Computed values

1-octanethiol adsorbed on amorphous HfO2 with 6.7 OH/nm² (simulation cell cross-section 2.39 nm²) was studied in r²SCAN+rVV10 (remark: one patch of a glass that a learned potential made), where its shortest distance from the molecule's S to the surface's Hf equals 2.94 Å and its net Bader charge of the adsorbed molecule equals 0.03 e.